With GW (G0W0 from HSE06), we obtain for alpha-BeO (+2% strain along [1-100], no Poisson relaxation) a calculated direct band gap of 10.96 eV. When unstrained BeO (P63mc) is measured, the band gap is 10.6 eV.